MgF2 surface with (110) orientation, reaction Mg* + 2 F* + Sn(acac)2(g) → Mg vacancy + MgF(acac)(g) + SnF(acac)(g) at a top Mg atom (originally bonded to 5 F), simulation cell with a 1.58 nm² cross-section parallel to the surface; r2SCAN+rVV10 (remark: this method missed its lab check on which materials etch); energy change of the overall reaction per etched atom 5.10 eV
Ru-substituting Ti at the [001] symmetric tilt Σ5 (310) grain boundary in CsCl-type RuAl, substitutional at the most compressed Ru site, one solute per 0.84 nm²; r²SCAN (remark: not checked against measurements); segregation energy from substitutional solution in the RuAl bulk (negative when the solute is bound) 0.77 eV
a-InGaO (In:Ga = 1:1), O atom (bonded to 1 In and 2 Ga; 2.89 Å from the defect) at an O vacancy holding one H (charge +1; as H on metal; the missing O was bonded to 3 In and 1 Ga; nearest metals Ga at 1.8 Å, In at 2.3 Å, In at 2.4 Å, Ga at 3.2 Å and In at 3.3 Å); r²SCAN (remark: not checked against measurements; a learned potential made the glass; without the cell's charged background, about 0.2 eV higher per unit of positive charge; with the core hole its sign may differ); initial-state O 1s core-level shift (CLS) from the mean O binding energy in the defect-free film 0.11 eV; initial-state O 1s core-level binding energy shift relative to the same atom in the defect-free structure -0.24 eV
the second transition state in the aqueous cleavage of the Si-O bond of Si(OSiH3)F2-OSiH3 (a cluster model of SiO2) by water (helped by H2PO4⁻), 3 further explicit waters, etchant at 1 mol/L, associative path; at this point: H transfer; B3LYP-D4/C-PCM; length of the Si–O bond to the leaving group 1.650 Å; absolute value of the imaginary frequency 336 cm-1
m-ZrO2(-111) fluorinated to 18.0 F per nm², reaction Zr(OCH3)* + 3 F* → Zr vacancy + ZrF3(OCH3)(g) at a top Zr atom (originally bonded to already come out onto the surface, 6.4 Å from its site, and has 6 F), surface: rebuilt, cell area: 1.33 nm²; RPBE//r2SCAN+rVV10 (remark: not checked against measurements; includes a rearrangement of the surface; the surface has many rebuilt forms, and lower ones may exist; the surface is metastable, as it has a lower form); ΔE_des of the etch product -1.19 eV
a-InGaZnO4 (low density, 5.24 g/cc), O atom (neighbours Ga at 1.84 Å (which has 4 O), Ga at 1.93 Å (5 O), In at 2.11 Å (5 O); 2.54 Å from the defect) at an O vacancy holding one H (charge +1; as H on metal; the missing O was bonded to 1 In, 1 Ga and 1 Zn; nearest metals Zn at 1.9 Å, In at 2.2 Å, Zn at 2.7 Å, Ga at 2.9 Å and In at 3.2 Å); r2SCAN ΔSCF (remark: not checked against measurements; a learned potential made the glass; without the cell's charged background, about 0.2 eV higher per unit of positive charge); O 1s BE shift vs. mean O BE of the defect-free film 0.73 eV
amorphous HfO2 film surface carrying 6.7 fluorine atoms per nm², reaction HfH4* → Hf vacancy + HfH4(g) at a top Hf atom (originally bonded to 5 F and 1 O), simulation cell with a 1.19 nm² cross-section parallel to the surface; r2SCAN+rVV10 (remark: not checked against measurements; one patch of a glass that a learned potential made; the surface is metastable, as it has a lower form); ΔE_des of the etch product 5.29 eV
CH3C(CH)OH adsorbed on the Si-terminated NiSi2(111) surface; RPBE//rev-vdW-DF2 (remark: the same calculation in rev-vdW-DF2 missed its lab check); formation energy relative to CH4(g), H2O(g) and H2(g) 3.61 eV
SiO2 (amorphous), one HCl molecule, diffusion bottleneck of a single cell, in an Si9O9 ring, centered 2.51 Å from the closest atom of the guest-free glass, closest contact d(H–O) = 1.70 Å; r2SCAN+rVV10 (remark: not checked against measurements; a learned potential made the glass); bottleneck energy of the easiest permeation path through the glass, relative to the permeant in vacuum 0.11 eV; percolation barrier for diffusion through the glass, measured from the deepest site 0.53 eV; ZPE-corrected minus uncorrected permeation barrier 0.06 eV
amorphous SiO2 between TiN(001) electrodes with 1.7 more O per nm², O atom (bonded to 2 Si at 1.62 to 1.64 Å with an angle of 142°; 3.5 Å into the amorphous SiO2 from the electrode's outer plane) in a stack; PBEsol ΔSCF on r2SCAN geometries (remark: atoms' shifts narrowly missed their lab check; one small model of the interface; the oxide's binding energies are probably too high); O 1s XPS peak position in binding energy (EF = 0, calibrated to one measured peak) 532.74 eV
an isolated pair of neutral Re and Pb atoms, lowest electronic state found, relative to the separate atoms; scalar-relativistic r2SCAN (remark: not checked against measurements); interaction potential at an internuclear distance of 0.45 Å 8063.0 eV; interaction potential at an internuclear distance of 0.5 Å 5593.7 eV; interaction potential at an internuclear distance of 0.6 Å 2895.5 eV; interaction potential at an internuclear distance of 0.7 Å 1616.4 eV; interaction potential at an internuclear distance of 0.8 Å 943.1 eV; interaction potential at an internuclear distance of 0.9 Å 570.0 eV
restructured variant of non-crystalline Si3N4 carrying both NH and F, recoil ejection of H from the surface, PKA: outermost H with 1 H–N bond to the surface, direction: outward normal, cell: 1.16 nm², temperature: 0 K; r2SCAN molecular dynamics (remark: not checked against measurements; a learned potential made the glass); estimated final outward KE of ejected H following a recoil of 5.804 eV 0.25 eV; estimated final outward KE of ejected H following a recoil of 7.373 eV 1.94 eV
(0001) face of wurtzite-structure ZnO after hydroxylation, carrying 5.6 OH bridges per nm², surface Zn atom (bonded to 3 O; 1.5 Å below the adsorbate-free surface's top heavy atom) beside reacted AlMe2Cl (split into C2H6Al (on O) and Cl (on Zn)), adsorbed at a surface density of 0.92 × 10¹⁴ per cm²; HSE06 ΔSCF on r2SCAN+rVV10 geometries (remark: its lab check passed, but had no case like this; the slab has an unscreened polarization field; the slab's own field lowers the top's lines by roughly 0.2 eV against the substrate's; its calibration, in a metal, may not carry over; other products may be lower); EB(Zn 2p3/2) (adsorbate-free surface E_vac = 0, calibrated to one experimental line) 1024.89 eV
gas-phase reaction Zr(OMe)3(OEt) → Zr(OMe)3 + OEt; a collision-limit estimate on ωB97M-V//PBE0-D3(BJ) (remark: not checked against measurements); log10 k∞ (s⁻¹), upper bound, 200 °C -31.4; log10 k∞ (s⁻¹), upper bound, 300 °C -22.3; log10 k∞ (s⁻¹), upper bound, 400 °C -15.9
O on Se's site beside a vacancy of Se in the same plane in free-standing monolayer 2H-WSe2; rev-vdW-DF2; thermodynamically stable charge state with the Fermi level at mid-gap 0.00 e
amorphous InGaZnO_x (In/Ga/Zn molar ratio 2/2/1), O atom (bonded to 2 In and 1 Zn; 3.38 Å from the defect) at interstitial H (charge -1; as H on metal; nearest metals Ga at 1.6 Å, In at 2.5 Å, Zn at 3.3 Å, Zn at 3.3 Å and In at 3.3 Å); r²SCAN (remark: such values missed their lab check; a learned potential made the glass; usually not the lowest form at this charge); ¹⁷O quadrupole coupling constant (C_Q) 4.73 MHz; asymmetry ηQ of the quadrupole coupling tensor 0.75
Y vacancy on Al/Y-terminated D019 Al3Y(10-10), ideal bulk truncation, energetically most favorable termination; GGA-PBEsol (remark: the same calculation in r2SCAN missed its lab check on pure metals' adatoms; a lower path may exist); energy barrier to migration parallel to [001] 2.27 eV; Arrhenius activation energy for diffusion (formation + migration) in direction [001], stoichiometric material at 300 °C 3.11 eV
Cl–Si bond scission of SiCl* to Cl* + Si* over Mo(111); harmonic transition-state theory on r2SCAN+rVV10//rev-vdW-DF2 (remark: the same calculation in rev-vdW-DF2 missed its lab check on barriers; no saddle was found on the path); log₁₀ of the forward rate constant kf (s⁻¹) at 200 °C 13.0; log₁₀ of the forward rate constant kf (s⁻¹) at 300 °C 13.1; log₁₀ of the forward rate constant kf (s⁻¹) at 400 °C 13.1; log10 kb (s⁻¹ per site, unit coverages) at 300 °C 0.4
alpha-alumina, nitrogen–carbon complex (N_O–C_O), charge +1, spin 1, about C1 symmetry, nucleus: Al with 5 O at 1.85 to 2.02 Å and 1 N at 2.05 Å, 2.71 Å from the atom with the most spin; HSE (remark: the ground state is unsure); e²qQ/h of ²⁷Al 4.33 MHz; asymmetry of the EFG tensor 0.50; net spin within the atom's Voronoi cell 0.024 electrons; s-orbital spin population in the atom's PAW sphere 0.006 electrons; p-projected spin magnetization within the atom's PAW sphere 0.008 electrons; d-orbital spin population in the atom's PAW sphere 0.005 electrons
Si dangling bond (backed by three N) with added S near the interface of SiO2 on Si3N4, within non-crystalline Si3N4, 2.0 Å from interface no. 1; TASK (remark: one site in one model; the glass itself may hold the carrier; a lower structure may be missing; the passivant also bonds to other atoms; the same calculation in HSE06 missed its lab check); +1/0 CTL referenced to the VBM of amorphous Si3N4 0.15 eV
cubic TaN(100) + 10.4 Cl/nm² (adsorbed on the bare surface), simulation cell with a 0.77 nm² cross-section parallel to the surface; r2SCAN+rVV10 (remark: a rebuilt layer, which a real surface needn't reach; r2SCAN+rVV10's magnetism here may be an artefact; the slab may be too thin; the starting surface has a lower form); mean Bader charge of added Cl bonded to 1 Ta -0.54 e; average Cl-Ta distance for added Cl with 1 bonded Ta neighbors 2.306 Å
Ti (titanium) (P63/mmc, #194), randomly located carbon interstitial defects (C_i), 6.2 defects per 100 lattice sites; GGA-PBEsol; typical nearest-neighbour C–C separation 3.38 Å; typical shortest C–Ti distance for each C atom 2.07 Å; typical nearest-neighbour Ti–Ti separation 2.83 Å
the reaction COOH* → CO2* + H* on Al-terminated Al3Ta(110); rev-vdW-DF2 (remark: this method missed its lab check; further bonds break past the saddle); transition-state energy relative to the adsorbed reactant 0.88 eV
the reaction CH3NH* → CH3N* + H* on Si-terminated C49-TiSi2(021) (axes a < c < b); r2SCAN+rVV10//rev-vdW-DF2 (remark: the same calculation in rev-vdW-DF2 missed its lab check); transition-state energy relative to the adsorbed reactant 1.24 eV
interstitial H2O (molecular or as 2 OH) in a-In-Ga-Zn-O with In:Ga:Zn = 10:1:1, mean over sites beside voids, Fermi level at the conduction band minimum, against water vapour; HSE06 (relaxed in HSE06) (remark: a learned potential made the glass; not checked against measurements, and a related check on crystals missed; without dispersion); formation energy (charge 0, as two hydroxyls) -1.19 eV; formation energy (charge 0, as a whole molecule) -0.48 eV
reaction Ru(C2H5)Cp(CO)* → RuCp(CO)* + C2H5* on Ru(0001); r2SCAN+rVV10//rev-vdW-DF2 (remark: the same calculation in rev-vdW-DF2 missed its lab check); transition-state energy relative to the adsorbed reactant 0.33 eV
bare CoSi2(111) slab whose topmost trilayer is Si–Co–Si, O atom (bonded to Mo, and to Si and Co of the surface; one of 2 alike) of intact adsorbed MoO2Cl2, adsorbed at a surface density of 0.91 × 10¹⁴ per cm²; r2SCAN+rVV10 (remark: partly dissociated, with a bond stretched by over 18%); d(O–Mo) 2.04 Å; O–Si bond length to the surface 1.67 Å; O–Co bond length to the surface 1.98 Å; height relative to the topmost heavy atom of the surface before adsorption 1.2 Å
the gas-phase dissociation Nb(NtBu)F⁺ → Nb(NtBu) + F⁺; ωB97M-V//ωB97X-D3(BJ) (remark: not checked against measurements); dissociation energy at 0 K 16.66 eV
an O vacancy near the interface of amorphous HfO2 on amorphous InGaZn4O7, 5.4 Å into the amorphous HfO2 from interface 1, total charge +1, reaction: H in the O vacancy → the vacancy + H on a nearby anion; r2SCAN + harmonic transition-state theory (remark: one path at one site in one model; only H's modes are counted; no tunnelling; not checked against measurements); forward kinetic isotope effect, kH/kD, at 125 °C 1.8; forward kinetic isotope effect, kH/kD, at 400 °C 1.6; H/D KIE for the reverse step at 125 °C 5.1; H/D KIE for the reverse step at 400 °C 2.7
polar orthorhombic (Pca21) Hf0.5Zr0.5O2 with Mg on 3.12% of the cation sites and compensating vacancies on 1.56% of the O sites, (001) film, +2% biaxial strain, Zr16Hf15MgO63 SQS cell, homogeneous polarization switching with polar and spacer layers interchanged; r2SCAN+rVV10 (remark: not checked against measurements; the path passes a structure below both polar states); ferroelectric switching barrier 17.2 meV per formula unit
Os2Al3 (I4/mmm); r2SCAN+SOC + Boltzmann transport (remark: the same calculation in r2SCAN missed its lab check); phonon-limited electrical resistivity along a at 295 K 15.1 μΩ cm; phonon-limited electrical resistivity along c at 295 K 62.7 μΩ cm; direction-averaged phonon-limited resistivity at 295 K 20.3 μΩ cm
aqueous Sn(OH)3-OSn(OH)3 + F⁻ reaction (Sn–O cleavage, SnO2 cluster model), no further explicit waters, etchant at 1 mol/L, a path on which the metal first binds the new group; PBE0-D3(BJ)/SMD//B3LYP-D4 (remark: this method missed its lab check; includes the metal's uptake of water; the metal may hold too few waters; with so few waters the separated reactants lie too high, so the etchant seems too reactive; forms with a further bridge, which can be much lower, were left out); Gibbs free energy of association of the separated reactants into the reactant complex at 25 °C -53.1 kJ mol⁻¹; ΔG of the intermediate vs. separated reactants (bond intact, new ligand other than H2O on the metal, 25 °C) -111.3 kJ mol⁻¹; Gibbs free energy change ΔG on going from the separated reactants to the second TS (Sn–O scission) at 25 °C -10.1 kJ mol⁻¹; G(product complex) − G(separated reactants) at 25 °C -19.7 kJ mol⁻¹